Experiment gives SiO2 (P41212) a Debye temperature of 475 K (α-cristobalite, calorimetric, low-temperature limit, approximate).
Task: estimate the DFT (r2SCAN) result for α-cristobalite SiO2 (P41212).
Answer: highest phonon frequency 1246 cm-1, highest longitudinal phonon frequency at gamma 1246 cm-1, mean phonon frequency 566 cm-1, Debye temperature of the mean phonon frequency 1085 K, widest phonon gap 251 cm-1 and zero point energy 105.2 meV/atom

Q: What does DFT (r2SCAN) give for K6MgO4 (P63mc)?
A: The highest phonon frequency is 516 cm-1, the highest longitudinal phonon frequency at gamma is 516 cm-1, the mean phonon frequency is 211 cm-1, the Debye temperature of the mean phonon frequency is 404 K, the widest phonon gap is 46 cm-1 and the zero point energy is 39.2 meV/atom.

Task: estimate the DFT (r2SCAN) result for CuTmEuS3 (Cmcm, orthorhombic) (remark: has imaginary modes; may be too low, without LO-TO splitting).
Answer: highest phonon frequency 305 cm-1

Q: What does r2SCAN+rVV10 give for AgYCa2Se4 (P2/m, monoclinic)?
A: The highest phonon frequency is 272 cm-1, the highest longitudinal phonon frequency at gamma is 272 cm-1, the mean phonon frequency is 132 cm-1, the Debye temperature of the mean phonon frequency is 253 K, the widest phonon gap is 0 cm-1 and the zero point energy is 24.5 meV/atom.